At the r²SCAN+rVV10 level, the reaction Ru(EtCp)(NC4H4) → C11H12NRu* + H* (by C-H scission; Ru(EtCp)(NC4H4) = (ethylcyclopentadienyl)(pyrrolyl)ruthenium) on Ru (0001), bare (1.01 nm² cell) (remark: not checked against measurements) shows a reaction energy (from the separated reactants to the adsorbed products) of -4.10 eV.
At the r²SCAN+rVV10//rev-vdW-DF2 level, the reaction 1/2 [IrCl3]2(g) + 3/2 SiH(CH3)3(g) → Ir(s) + 3/2 SiCl(CH3)3(g) + 3/2 HCl(g) (remark: this method missed its lab check, putting depositions too far uphill) shows an electronic reaction energy of -3.63 eV, a reaction free energy with each gas at 1 bar (200 °C) of -4.22 eV, a reaction free energy with each gas at 1 bar (300 °C) of -4.33 eV and a reaction free energy with each gas at 1 bar (400 °C) of -4.45 eV.